{"formula": "cubic Y2O3", "sg": "Ia-3", "case": "Al on Y's site next to Si on Y's site, charge -1, C1 symmetry, local vibrational mode: the 2nd highest of 5 found about its light atoms", "xc": "r²SCAN", "remark": "its lab check passed, but had no case like this; the structure may be metastable in r2SCAN", "harmonic wavenumber [cm-1]": 683, "harmonic wavenumber (³⁰Si in place of ²⁸Si at the defect's Si) [cm-1]": 681}